Calculated properties

HSE06 run on V4O7F5 [P1, #1] finished: calculated minimum direct energy gap = 2.71 eV